When Ta3VS10 in #6 is calculated with LDA (remark: doubtful: it includes the strain energy of another functional's geometry), the ΔHf is -0.71 eV per atom.

We ran PBEsol on BaSrHf2O6 in #123 and found that its ΔHf is -3.50 eV per atom.

We ran PBEsol on ScAuZn in #63 and found that its ΔHf is -0.64 eV per atom.

When Cd2Hg2Se3Te in #6 is calculated with PBE (remark: doubtful: it includes the strain energy of another functional's geometry), the ΔHf is -0.41 eV per atom.

When NaPb2LaTi4O12 in #111 is calculated with revPBE (remark: doubtful: it includes the strain energy of another functional's geometry), the ΔHf is -2.51 eV per atom.

We ran SCAN on HfMoTiN3 in P3m1 (remark: doubtful: it includes the strain energy of another functional's geometry) and found that its ΔHf is -1.36 eV per atom.

When MgIn2N2 in #166 is calculated with MACE-MPA-0 (machine-learned potential), the ΔHf is -0.20 eV per atom.

We ran PBEsol on Sn7SSe3Te3 in Cm and found that its ΔHf is -0.36 eV per atom.

We ran PBEsol on ScBi2GaO6 in #148 and found that its ΔHf is -2.02 eV per atom.

We ran PBE on CdZnO2 in #156 and found that its ΔHf is -1.18 eV per atom.

When ilmenite-type ZnSnO3 in R-3 is calculated with LDA (remark: doubtful: it includes the strain energy of another functional's geometry), the ΔHf is -1.72 eV per atom.

When Sr2TiZrO6 in #123 is calculated with MACE-MPA-0 (machine-learned potential), the ΔHf is -3.30 eV per atom.

We ran rev-vdW-DF2 on ScInAlN3 in #99 (remark: doubtful: it includes the strain energy of another functional's geometry) and found that its ΔHf is -0.97 eV per atom.

When Co2GeSi in P21/m is calculated with optB88-vdW (remark: doubtful: it includes the strain energy of another functional's geometry), the ΔHf is -0.32 eV per atom.

When Ta2O5 (phase not stated) is measured, the formation enthalpy is -2050 kJ/mol (293 K). We ran PBE on tantalum(V) oxide (Ta2O5) in #65 and found that its ΔHf is -2.84 eV per atom.

When YIn2Al2N5 in Cm is calculated with PBE, the ΔHf is -0.72 eV per atom.

When B2 thorium monoantimonide is calculated with PBEsol, the ΔHf is -0.86 eV per atom.

When Mn2AuNiSb2 in #189 is calculated with PBEsol, the ΔHf is 0.20 eV per atom.

When ZnC2Se2 in Pc is calculated with PET-OMAD-S (machine-learned potential), the ΔHf is 0.81 eV per atom.

When Pt3In3Sn2 in #6 is calculated with PET-OMat-S (machine-learned potential), the ΔHf is -0.34 eV per atom.

When TaNbO5 in #12 (C2/m atomic arrangement with 0% mixed pairs) is calculated with r²SCAN, the ΔHf is -2.89 eV per atom.

We ran PBEsol on TiTaC2 in #123 and found that its ΔHf is -0.87 eV per atom.

We ran r²SCAN on WPdSi in #8 and found that its ΔHf is -0.06 eV per atom.

When SrLuCuS3 in #63 is calculated with PBEsol, the ΔHf is -1.73 eV per atom.

We ran PBE on AgSrLaTeO6 in F-43m and found that its ΔHf is -1.73 eV per atom.

When L12 TiPt3 in Pm-3m is calculated with optB88-vdW, the ΔHf is -0.88 eV per atom.

When CuAu-ordered Ga2AsSb in P-4m2 is calculated with r²SCAN, the ΔHf is -0.31 eV per atom.

We ran PET-MAD-S 1.6 (machine-learned potential) on Y4Sc3InN8 in #10 and found that its ΔHf is -1.79 eV per atom.

When Cd4CCl4 in #139 is calculated with r²SCAN, the ΔHf is -0.48 eV per atom.

When VSnTe4 in P-3m1 is calculated with WC (remark: doubtful: it includes the strain energy of another functional's geometry), the ΔHf is -0.16 eV per atom.

We ran PET-OMAD-S (machine-learned potential) on TiNbC2 in #123 and found that its ΔHf is -0.82 eV per atom.

We ran LDA on Al6P5As in #115 and found that its ΔHf is -0.58 eV per atom.